Compound, System, Functional, Remark, Result
wurtzite AlN with Zn on 8.33% of the cation sites and Ti on 8.33% of the cation sites, "(0001) film at 0% biaxial strain, one quasi-random Al40Zn4Ti4N48 cell, uniform polarization reversal through the layered hexagonal structure", GGA-PBEsol, the same calculation in r2SCAN+rVV10 missed its lab check; real films switch at far lower fields, intrinsic coercive field from the path's steepest slope (forward) 28.6 MV/cm; intrinsic coercive field from the path's steepest slope (backward) 27.8 MV/cm
Pca2_1 HfO₂ (010) slab in vacuum (6 cation layers), "polar axis c, 2×1 cell, bare, doped with 2 Gd for Hf and 1 O vacancy per 53 Å² cell, dopants in the second cation layer at the face with the higher vacuum level before doping", PBEsol on r2SCAN+rVV10 geometries, not checked against measurements, solution energy (taking up bixbyite Gd2O3 and giving off monoclinic HfO2) -0.348 eV per Gd; change on doping in the vacuum-level step (face with the higher vacuum level before doping minus face with the lower vacuum level before doping) -0.41 eV
"hydroxylated α-cristobalite SiO₂(101) (single silanols, 4.9 OH/nm²)", "band of the torsion of OH bonded to Hf (mixed with the skeletal bend at Hf bonded to Cl and four O; the lower in wavenumber of 2 such; one mode per cell) at the reacting site before the step O-HfCl(OH)2* + H2O → O-Hf(OH)3* + HCl (earlier: HfCl4 binds at O-H and loses Cl as HCl, then H2O replaces the grafted group's Cl with OH, releasing HCl (twice)), slab model with a cell area of 1.6 nm²", rev-vdW-DF2, "not checked against measurements; less sure, as it couples to atoms that were held", "infrared intensity (per cell, field normal to the surface) 41 km/mol"
"Si(111), with one H on each top Si atom, then modified (added HF: 0.9 per nm²)", "recoil ejection of H from the surface, kick along the outward normal to the H atom, which has 1 H-Si bond to the surface and lies 0.69 Å below the highest atom, 1.15 nm² cell at 0 K, one trajectory after a recoil of 3.647 eV", r2SCAN molecular dynamics, -, greatest force pulling the H back 2.88 eV/Å; rise of the H at the greatest force 0.62 Å; angle of its flight from the normal (as the H comes clear) 27 degrees; kinetic energy of its lateral motion (as the H comes clear) 0.03 eV; kinetic energy of the slab (as the H comes clear) 0.03 eV; largest displacement in the slab (as the H comes clear) 0.09 Å